PBEsol on HSE06 geometries gives In on Ga's site next to Li on Ga's site in wurtzite GaN (P63mc) (charge 0, spin 1, about C1 symmetry, nucleus: Li with 4 N at 1.91 to 2.26 Å, part of the defect, 2.26 Å from the atom with the most spin) an isotropic hyperfine constant a(⁷Li) of -5.29 MHz, a dipolar HFCC A_dip of ⁷Li (A∥ = A_iso + 2A_dip) of -0.69 MHz, a C_Q(⁷Li) of 0.28 MHz and an integrated spin magnetization in the atom's Voronoi volume of 0.038 electrons.
r²SCAN predicts that NiGe (Pnma) (MnP-type phase, lattice parameters b < a < c, shear deformation in the (101)[010] system with relaxation of the other stresses) (remark: the structure may change to another form before the highest stress) has a τ_true at shear strain γ = 21% of 9.90 GPa, a τ_true at shear strain γ = 21.4% of 9.67 GPa, a τ_true at shear strain γ = 22.8% of 8.38 GPa and a τ_true at shear strain γ = 24.5% of 9.14 GPa.
optB88-vdW on rev-vdW-DF2 geometries gives an ordered monolayer of the alcohol C4H10O (R-OH → RO* + H*, R = butyl, H* on a surface anion) on bare tetragonal SrTiO3(001), TiO2-ended (4.95 molecules per square nanometre, with 3 in the computational cell) (remark: not checked against measurements; protons moved, so the layer isn't quite the equation's product) an energy of reaction per attached molecule starting from the unfunctionalised substrate and the gas (negative if downhill) of -1.80 eV.
DD-PBE0 on HSE06 geometries predicts that La on Zr's site next to La on Zr's site in ZrSiO4 (I41/amd) (charge +2, spin 2, about C2 symmetry, nucleus: O with 1 Si at 1.65 Å and 1 Zr at 2.12 Å, with the most spin, mean of 2 alike) (remark: the defect's images may have set the spin's place) has a ¹⁷O isotropic hyperfine coupling constant of -12.5 MHz, an electron–nuclear dipolar coupling constant T for ¹⁷O (A∥ = A_iso + 2T) of -24.3 MHz, a ¹⁷O C_Q of -10.1 MHz and an integrated spin magnetization in the atom's Voronoi volume of 0.598 electrons.
r2SCAN molecular dynamics predicts that the recoil ejection of AlF from the surface of initially bare Al(111), then modified (added F: 14.5 per nm²) (kick along the outward normal to the group AlF as a whole, which has 1 Al-Al and 4 Al-F bonds to the surface and whose Al lies 1.46 Å below the highest atom, 0.83 nm² cell at 0 K, one trajectory after a recoil of 8.315 eV, the departing fragment being the kicked atoms with any ligands that hung on them, less any that have broken away) has a maximum decelerating force on the outgoing fragment of 5.91 eV/Å and a Δz at F_max for the departing fragment of 0.75 angstrom.
rev-vdW-DF2//r2SCAN+rVV10 gives the ligand transfer O* + BF3 → O-BF2* + F*, which hands F to a top Hf atom (originally bonded to 5 O) on pristine amorphous HfO2 surface (cell area 1.19 nm²) (remark: not checked against measurements; a ligand has nearly transferred in the adsorbed state; one patch of a glass that a learned potential made) an E_ads before reaction (negative = bound) of -2.05 eV.
r²SCAN predicts that brittle cleavage parallel to the (100) crystallographic plane of AlP (F-43m) (interlayer spacing 1.37 Å at the cut, Al termination on one face and P on the other) (remark: not checked against measurements; may depend on the slab's thickness) has an ideal work of separation to form two surfaces relaxed with (1×1) periodicity of 5.26 J/m², a rigid W_sep (both faces together, unrelaxed) of 5.38 J/m² and an unrelaxed work of separation per bond broken of 2.51 eV.
rev-vdW-DF2 gives a bilayer of SnSSe (Se-Sn-S from the bottom) on ZrS2 in AbC AbC stacking (sites lettered from the bottom, anions in capitals, strained to a common lattice) (remark: not checked against measurements; sensitive to the choice of valence shells) a van der Waals gap (distance between facing atomic planes) of 3.002 angstrom.
optB88-vdW//rev-vdW-DF2 predicts that the reaction CH3F* → CH3* + F* on Si/Ti-terminated C54-TiSi2(131) (axes a < b < c) (remark: not checked against measurements) has a reaction energy for separately adsorbed reactants and products of -2.20 eV.
HSE06-D3(BJ) on r2SCAN+rVV10 geometries predicts that a bilayer of H-WSTe (S-W-Te from the bottom) on H-WSTe (Te-W-S from the bottom) midway between AbA BcB and AbA CaC stacking (stacking written from the bottom layer up, anion sites capitalized) (remark: not checked against measurements; sensitive to the layer spacing, which this method didn't relax) has an E − E(AbA BcB) of 30.43 meV per unit cell.
r2SCAN-D4/SMD//B3LYP-D4 gives the aqueous cleavage of the Ge-H bond of GeH2(SiH3)-H (a cluster model of SiGe) by OH⁻ with N(CH3)4⁺ (3 further explicit waters, etchant at 1 mol/L, its parts already together, direct path with no adduct) (remark: this method missed its lab check; no saddle was found, so a constrained structure stands in for it) a ΔG(TS1) vs. separated reactants (Ge-O forms, Ge-H breaks, 25 °C) of 121.9 kJ/mol.
HSE06 on r2SCAN geometries gives an O atom (bonded to 1 In, 1 Ga and 2 Zn; 2.94 Å from the defect) at interstitial H (charge +1; as a hydroxyl; nearest metals In at 2.5 Å, Ga at 2.5 Å, In at 2.6 Å, In at 2.7 Å and Zn at 2.8 Å) in amorphous In-Ga-Zn-O (In:Ga:Zn = 3:1:2) (remark: such values missed their lab check; a learned potential made the glass) a ¹⁷O quadrupole coupling constant (C_Q) of -3.05 MHz.
RPBE predicts that the fcc Cu Σ13 (510)[001] symmetric tilt grain boundary containing Zr (A = 0.98 nm² per solute) (remark: only its sign in r2SCAN was checked against measurements) has a free-surface minus interface segregation energy per solute atom (Rice-Wang, negative = embrittling), with the solute at its as-cleaved surface site of 1.45 eV.
HSE predicts that Ni on Ti's site in rutile TiO2 (P42/mnm) (net spin 2 μB at charge +2 and 1 μB at charge +1) (remark: the same atoms are lower as another defect; the spin is unsure; one charge is never the lowest (negative U); depends on the cell's size; the host itself traps this carrier about as well) has a double donor level (2+/+) above E_v of 0.39 eV and a double donor level (2+/+) below E_c of 3.03 eV.
HISS predicts that a gold dopant on a zinc site (AuZn) in ZnSe (total magnetization (μB): 1 for q = 0, 0 for q = -1) (remark: this method missed its lab check) has an acceptor level (0/−) above E_v of 0.83 eV and an acceptor level (0/−) below E_c of 2.03 eV. As measured, ZnSe (F-43m) has a defect level above the valence band of 550 meV, or 0.55 eV (for Au, acceptor, approximate value, unstrained ZnSe).
r²SCAN gives an O atom (bonded to 2 In and 2 Zn; 3.85 Å from the defect) at interstitial H (charge +1; as a hydroxyl; nearest metals Zn at 2.4 Å, In at 2.6 Å, In at 2.7 Å, In at 2.7 Å and Zn at 3.0 Å) in amorphous In-Zn-O with In:Zn = 2:1 (remark: such values missed their lab check; a learned potential made the glass; includes a lasting rearrangement of the glass) a ¹⁷O quadrupole coupling constant (C_Q) of -3.15 MHz and an asymmetry η_Q of the quadrupole coupling tensor of 0.41.
r²SCAN predicts that S_Ge at the 90° Shockley partial in Ge (Fd-3m) (Burgers vector 1/6⟨112⟩, line along ⟨110⟩, glide plane (111), core structure: glide set, with the double-period reconstruction, one defect per 16.1 Å of line) (remark: this method missed its lab check in Si) has a binding energy to the dislocation (positive = attractive) at a Fermi level 0.02 eV above the VBM of 1.19 eV and a binding energy to the dislocation (positive = attractive) at a Fermi level 0.24 eV above the VBM of 1.48 eV.
HSE06+D3(BJ)//r2SCAN+rVV10 predicts that a 4-atom antimony nucleus on the surface of monolayer MoSe2 (without surface reaction) (remark: the same calculation in r2SCAN+rVV10 missed its lab check) has an energy change on going from the flat-lying to the heaped or upright form of -1.53 eV.
ωB97M-V/SMD//B3LYP-D4 predicts that hydrolysis of the Si–N bond in the SiCN cluster model SiF3-NHSi(CH3)3 by H2O in aqueous solution (3 additional explicit water molecules, pure water, associative mechanism) (remark: this method missed its lab check; no saddle was found, so a constrained structure stands in for it) has an electronic energy of the fourth transition state (Si–N bond breaking) with respect to the isolated reactants of -37.4 kJ/mol.
B2GP-PLYP-D3(BJ)//ωB97X-D3(BJ) gives the gas-phase ion-pair formation e⁻ + ScCl3(NMe3) → ScCl3⁻ + NMe3⁺ + e⁻ (remark: not checked against measurements) an E_th (thermochemical, 0 K) of 7.89 eV.
ωB97M-V/SMD//B3LYP-D4 gives the reaction of H3O⁺(aq) with the GeSe model cluster GeH2(OH)-SeGeH3 that hydrolyzes the Ge–Se bond (with 3 extra explicit water molecules and 1 M etchant, via an associative route) (remark: this method missed its lab check; the vibrations don't confirm a saddle; probably too high, as the hydronium must stay beside the bond) a free energy of the second transition state (formation of the Ge–O bond) relative to the isolated reactants at 25 °C of 99.6 kJ/mol.
RPBE ΔSCF on r2SCAN+rVV10 geometries gives a C atom (in C3NiO3; bonded to O and Ni, and to Rh of the surface; one of 2 alike) of the adsorbed product of the step Ni(CO)4 → Ni(CO)3* + CO* on bare Rh(111) slab (adsorbate coverage of 1.01 per nm²) (remark: its lab check passed, but had no case like this; the product may have lower forms) a C 1s binding energy (referenced to the Fermi level, calibrated to one measured line) of 285.60 eV.
r2SCAN with a full core hole gives an O atom (neighbours Ga at 1.83 Å (which has 4 O), Ga at 1.84 Å (4 O), Zn at 1.99 Å (4 O)) in amorphous In-Ga-Zn-O (In:Ga:Zn = 1:3:6) (defect-free, melt-quenched sample 7, broadened by 1 eV, energy scale aligned to the experimental peak of ZnO) (remark: not checked against measurements; a learned potential made the glass) an oxygen K-edge photoabsorption cross section at peak 1 of 2 of 1.30 Mb and a maximum cross-section σ_max of O K-edge absorption peak 2 of 2 of 0.93 Mb.
rev-vdW-DF2 gives a single Ta-for-W substitution 1.2 Å under the terminating Si plane of tetragonal WSi2(112) a shortest d(Ta–W) of 3.24 angstrom.